* RuSbP (Pmn21), hole-type charge carriers: HSE06 with spin–orbit coupling thermoelectric power (TEP) at 300 K with doping of 1e+18 per cubic centimetre 502 uV/K, thermoelectric power (TEP) at 300 K with doping of 1e+19 per cubic centimetre 307 uV/K, thermoelectric power (TEP) at 300 K with doping of 1e+20 per cubic centimetre 134 uV/K, thermoelectric power (TEP) at 300 K with doping of 1e+21 per cubic centimetre 62 uV/K
* In2AlAs3 (I-4m2), negative charge carriers (e⁻): r²SCAN with spin–orbit coupling thermoelectric power (TEP) at 300 K with doping of 1e+18 per cubic centimetre -156 uV/K, thermoelectric power (TEP) at 300 K with doping of 1e+19 per cubic centimetre -48 uV/K
* LiHSO4 (P21/c), electrons: r²SCAN with spin–orbit coupling thermoelectric power (TEP) at 300 K with doping of 1e+18 per cubic centimetre -429 uV/K, thermoelectric power (TEP) at 300 K with doping of 1e+19 per cubic centimetre -236 uV/K, thermoelectric power (TEP) at 300 K with doping of 1e+20 per cubic centimetre -81 uV/K
* BaMg2Si2O7 (C2/c), hole-type charge carriers: r²SCAN with spin–orbit coupling (remark: The holes are so heavy that they may hop rather than move in bands, which the calculation assumes) thermoelectric power (TEP) at 300 K with doping of 1e+18 per cubic centimetre 734 uV/K, thermoelectric power (TEP) at 300 K with doping of 1e+19 per cubic centimetre 536 uV/K, thermoelectric power (TEP) at 300 K with doping of 1e+20 per cubic centimetre 338 uV/K, thermoelectric power (TEP) at 300 K with doping of 1e+21 per cubic centimetre 146 uV/K
* pyrochlore Lu2Ti2O7 (Fd-3m), negative charge carriers (e⁻): HSE06 with spin–orbit coupling thermoelectric power (TEP) at 300 K with doping of 1e+18 per cubic centimetre -507 uV/K, thermoelectric power (TEP) at 300 K with doping of 1e+19 per cubic centimetre -313 uV/K, thermoelectric power (TEP) at 300 K with doping of 1e+20 per cubic centimetre -152 uV/K, thermoelectric power (TEP) at 300 K with doping of 1e+21 per cubic centimetre -68 uV/K
* RbInTe2 (I4/mcm), negative charge carriers (e⁻): r²SCAN with spin–orbit coupling thermoelectric power (TEP) at 300 K with doping of 1e+18 per cubic centimetre -349 uV/K, thermoelectric power (TEP) at 300 K with doping of 1e+19 per cubic centimetre -167 uV/K, thermoelectric power (TEP) at 300 K with doping of 1e+20 per cubic centimetre -78 uV/K, thermoelectric power (TEP) at 300 K with doping of 1e+21 per cubic centimetre -43 uV/K
* Sr3MoO6 (P21/c), negative charge carriers (e⁻): HSE06 with spin–orbit coupling thermoelectric power (TEP) at 300 K with doping of 1e+18 per cubic centimetre -542 uV/K, thermoelectric power (TEP) at 300 K with doping of 1e+19 per cubic centimetre -347 uV/K, thermoelectric power (TEP) at 300 K with doping of 1e+20 per cubic centimetre -182 uV/K, thermoelectric power (TEP) at 300 K with doping of 1e+21 per cubic centimetre -76 uV/K
* antifluorite Mg2Ge (Fm-3m), hole-type charge carriers: r²SCAN with spin–orbit coupling (remark: The undoped crystal's own electrons and holes change the coefficient by 10 μV/K or more up to 10¹⁹ per cm³ at 600 K and up to 10²⁰ at 900 K, and the second set's often at heavier doping and lower temperature too. Those values, of which some even have their sign reversed, hang on the gap, and on giving electrons and holes the same relaxation time. r2SCAN usually makes a gap too narrow. HSE06 gives these bands a gap of 0.44 eV) thermoelectric power (TEP) at 300 K with doping of 1e+18 per cubic centimetre 502 uV/K, thermoelectric power (TEP) at 300 K with doping of 1e+19 per cubic centimetre 310 uV/K, thermoelectric power (TEP) at 300 K with doping of 1e+20 per cubic centimetre 149 uV/K, thermoelectric power (TEP) at 300 K with doping of 1e+21 per cubic centimetre 46 uV/K